Calculations on Cs2RbTlCl4 [I4/mmm] with r2SCAN yield a calculated density of 3.710 g/cm3, an average nearest-neighbour interatomic distance of 3.356 Å, a lattice parameter a of 6.785 Å, a c-axis lattice parameter of 13.56 Å, a mean interatomic distance between rubidium and its 6 nearest neighbouring atoms of 3.423 Å and a mean interatomic distance between cesium and its 6 nearest neighbouring atoms of 3.393 Å.

With r2SCAN, we obtain for MgZn3SeTe2S [Pm] a calculated density of 4.721 g/cm3, an average nearest-neighbour interatomic distance of 2.481 Å, a lattice parameter a of 7.213 Å, a b lattice parameter of 4.162 Å, a c-axis lattice parameter of 7.279 Å and a lattice angle β of the conventional cell of 109.2 deg.

Calculations on CdO [P63/mmc] with r2SCAN yield a calculated density of 6.871 g/cm3, an average nearest-neighbour interatomic distance of 2.242 Å, a lattice parameter a of 3.883 Å, a c-axis lattice parameter of 4.753 Å and a closest interatomic contact involving cadmium of 2.242 Å. Experimentally, CdO (rock-salt, Fm-3m) has a density of 8.15 g/cm³.

Calculations on AlBiO4 [Cmmm] with r2SCAN yield a calculated density of 7.421 g/cm3, an average nearest-neighbour interatomic distance of 1.943 Å, a lattice parameter a of 6.471 Å, a b lattice parameter of 6.556 Å, a c-axis lattice parameter of 3.165 Å and a mean bond length between the Bi site and its 6 nearest neighbours of 2.095 Å.

With r2SCAN, we obtain for Ba4PTe2I [I4/mmm] a calculated density of 4.700 g/cm3, an average nearest-neighbour interatomic distance of 3.342 Å, a lattice parameter a of 6.949 Å, a c-axis lattice parameter of 14.08 Å and a mean bond length between the P site and its 6 nearest neighbours of 3.351 Å.

With r2SCAN, we obtain for La2InSi [P4/mmm] a calculated density of 6.251 g/cm3, an average nearest-neighbour interatomic distance of 3.204 Å, a lattice parameter a of 3.951 Å, a c-axis lattice parameter of 7.160 Å and a mean bond length between the Si site and its 8 nearest neighbours of 3.191 Å.

Calculations on Ag2HfWO6 [R-3] with r2SCAN yield a calculated density of 9.139 g/cm3, an average nearest-neighbour interatomic distance of 2.037 Å, a lattice parameter a of 5.535 Å, a c-axis lattice parameter of 13.85 Å and a mean bond length between the Ag site and its 3 nearest neighbours of 2.411 Å.

Calculations on Cs2TlTaSe4 [I-42m] with r2SCAN yield a calculated density of 5.309 g/cm3, an average nearest-neighbour interatomic distance of 2.801 Å, a lattice parameter a of 8.710 Å, a c-axis lattice parameter of 7.975 Å and a mean bond length between the Cs site and its 4 nearest neighbours of 3.599 Å.

Calculations on CoNiO3 [R-3] with r2SCAN yield a calculated density of 6.300 g/cm3, an average nearest-neighbour interatomic distance of 1.881 Å, a lattice parameter a of 4.803 Å, a c-axis lattice parameter of 13.11 Å and a mean bond length between the Co site and its 6 nearest neighbours of 1.882 Å.

With r2SCAN, we obtain for WSi2C3 [P3m1] a calculated density of 6.822 g/cm3, an average nearest-neighbour interatomic distance of 1.910 Å, a lattice parameter a of 3.096 Å, a c-axis lattice parameter of 8.095 Å and a mean bond length between the W site and its 4 nearest neighbours of 2.051 Å.

Calculations on WRuSiGe3 [Amm2] with r2SCAN yield a calculated density of 10.06 g/cm3, an average nearest-neighbour interatomic distance of 2.633 Å, a lattice parameter a of 4.645 Å, a b lattice parameter of 4.638 Å, a c-axis lattice parameter of 8.135 Å and a mean bond length between the Ru site and its 10 nearest neighbours of 2.692 Å.

With r²SCAN+rVV10, we obtain for WSnSSe3 [Pmn21] a calculated density of 6.830 g/cm3, an average nearest-neighbour interatomic distance of 2.534 Å, a lattice parameter a of 3.417 Å, a b lattice parameter of 6.554 Å, a c-axis lattice parameter of 12.41 Å and a mean bond length between the Sn site and its 6 nearest neighbours of 2.783 Å.

Calculations on ordered Ta0.125Nb0.875 [P4/mmm] with r2SCAN yield a calculated density of 9.565 g/cm3, an average nearest-neighbour interatomic distance of 2.860 Å, a lattice parameter a of 4.662 Å, a c-axis lattice parameter of 6.641 Å and a mean bond length between the Nb site and its 8 nearest neighbours of 2.861 Å.

Calculations on HgCuSTe [R3m] with r2SCAN yield a calculated density of 7.061 g/cm3, an average nearest-neighbour interatomic distance of 2.433 Å, a lattice parameter a of 4.011 Å, a c-axis lattice parameter of 42.91 Å and a mean bond length between the Cu site and its 4 nearest neighbours of 2.445 Å.

Calculations on TiZrAg [I4mm] with r2SCAN yield a calculated density of 7.139 g/cm3, an average nearest-neighbour interatomic distance of 2.869 Å, a lattice parameter a of 3.125 Å, a c-axis lattice parameter of 11.77 Å and a mean bond length between the Ti site and its 12 nearest neighbours of 2.969 Å.

With r2SCAN, we obtain for CaS3 [Aea2] a calculated density of 2.526 g/cm3, an average nearest-neighbour interatomic distance of 2.275 Å, a lattice parameter a of 6.721 Å, a b lattice parameter of 7.790 Å, a c-axis lattice parameter of 6.845 Å and a ⟨dNN⟩ for S of 2.072 Å.

Calculations on HfV2WN4 [Pmm2] with r2SCAN yield a calculated density of 11.11 g/cm3, an average nearest-neighbour interatomic distance of 2.108 Å, a lattice parameter a of 2.881 Å, a b lattice parameter of 5.432 Å, a c-axis lattice parameter of 4.968 Å and a mean bond length between the V site and its 6 nearest neighbours of 2.146 Å.

With r2SCAN, we obtain for ordered Mg0.4Cd0.6S0.4Se0.6 [R3m] a calculated density of 4.326 g/cm3, an average nearest-neighbour interatomic distance of 2.546 Å, a lattice parameter a of 4.207 Å, a c-axis lattice parameter of 51.61 Å and a mean bond length between the Cd site and its 4 nearest neighbours of 2.606 Å.

Calculations on BiSb3Se6 [Pm] with r²SCAN+D3(BJ) yield a calculated density of 6.269 g/cm3, an average nearest-neighbour interatomic distance of 2.777 Å, a lattice parameter a of 7.060 Å, a b lattice parameter of 4.048 Å, a c-axis lattice parameter of 9.991 Å and a lattice angle β of the conventional cell of 103.6 deg.

Calculations on TiSn3S4Se4 [P3m1] with r²SCAN+D3(BJ) yield a calculated density of 4.910 g/cm3, an average nearest-neighbour interatomic distance of 2.544 Å, a lattice parameter a of 7.411 Å, a c-axis lattice parameter of 6.031 Å and a mean bond length between the Ti site and its 6 nearest neighbours of 2.545 Å.

With PBEsol, we obtain for YCuSnSe3 [Ama2] a calculated density of 6.162 g/cm3, an average nearest-neighbour interatomic distance of 2.577 Å, a lattice parameter a of 10.40 Å, a b lattice parameter of 13.24 Å, a c-axis lattice parameter of 3.977 Å and a ⟨dNN⟩ for Se of 2.440 Å.

With r2SCAN, we obtain for NaAgLiSb [P63mc] a calculated density of 4.898 g/cm3, an average nearest-neighbour interatomic distance of 2.864 Å, a lattice parameter a of 4.807 Å, a c-axis lattice parameter of 8.796 Å, a mean interatomic distance between sodium and its 11 nearest neighbouring atoms of 3.174 Å and a mean interatomic distance between silver and its 11 nearest neighbouring atoms of 3.044 Å.

With r2SCAN, we obtain for Ag4NiZn3 [P4/mmm] a calculated density of 9.490 g/cm3, an average nearest-neighbour interatomic distance of 2.676 Å, a lattice parameter a of 3.121 Å, a c-axis lattice parameter of 12.33 Å and a mean bond length between the Ag site and its 14 nearest neighbours of 2.871 Å.

Calculations on Sc3In3Sn2GeAl3 [P-1] with r2SCAN yield a calculated density of 5.834 g/cm3, an average nearest-neighbour interatomic distance of 2.924 Å, a lattice parameter a of 5.943 Å, a b lattice parameter of 6.288 Å, a c-axis lattice parameter of 7.540 Å and a mean interatomic distance between tin and its 12 nearest neighbouring atoms of 3.102 Å.

Calculations on Ta2O5 [C2/m] with PBEsol yield a calculated density of 5.850 g/cm3, a b lattice parameter of 6.727 Å and a mean bond length between the Ta site and its 5 nearest neighbours of 1.929 Å. In the lab, Ta2O5 (phase not stated) shows a density of 8.2 g/cm³ (given as specific gravity).

Calculations on HgTeSeS [C2/m] with HSE06+D3 yield a calculated density of 6.839 g/cm3, an average nearest-neighbour interatomic distance of 2.507 Å, a lattice parameter a of 14.20 Å, a b lattice parameter of 3.884 Å, a c-axis lattice parameter of 7.941 Å and a lattice angle β of the conventional cell of 103.1 deg.

With PBEsol, we obtain for ordered Pb2HgSe1.5Te1.5 [Cm] a calculated density of 8.884 g/cm3, an average nearest-neighbour interatomic distance of 2.952 Å, a lattice parameter a of 14.23 Å, a b lattice parameter of 4.390 Å, a c-axis lattice parameter of 12.15 Å and a lattice angle β of the conventional cell of 114.4 deg.

Calculations on ordered Cd0.5Hg0.5Se0.5Te0.5 [P-6m2] with r²SCAN+rVV10 yield a calculated density of 6.421 g/cm3, an average nearest-neighbour interatomic distance of 2.733 Å, a lattice parameter a of 4.475 Å, a c-axis lattice parameter of 15.50 Å and a mean bond length between the Cd site and its 4 nearest neighbours of 2.803 Å.

With r2SCAN, we obtain for Y3Mg2In [P4/mmm] a calculated density of 4.377 g/cm3, an average nearest-neighbour interatomic distance of 3.271 Å, a lattice parameter a of 3.803 Å, a c-axis lattice parameter of 11.28 Å and a mean bond length between the Mg site and its 8 nearest neighbours of 3.288 Å.

With r2SCAN, we obtain for Ti2VMo9 [Immm] a calculated density of 9.098 g/cm3, an average nearest-neighbour interatomic distance of 2.695 Å, a lattice parameter a of 4.432 Å, a b lattice parameter of 6.265 Å, a c-axis lattice parameter of 13.28 Å and a mean interatomic distance between vanadium and its 8 nearest neighbouring atoms of 2.692 Å.

With PBEsol, we obtain for Zn4La [I4/mmm] a calculated density of 7.246 g/cm3, an average nearest-neighbour interatomic distance of 2.559 Å, a lattice parameter a of 6.197 Å, a c-axis lattice parameter of 4.779 Å and a mean bond length between the Zn site and its 10 nearest neighbours of 2.895 Å.

With r2SCAN, we obtain for Y4BNS2 [P2/m] a calculated density of 4.828 g/cm3, an average nearest-neighbour interatomic distance of 2.602 Å, a lattice parameter a of 6.495 Å, a b lattice parameter of 3.701 Å, a c-axis lattice parameter of 6.716 Å and a lattice angle β of the conventional cell of 108.7 deg.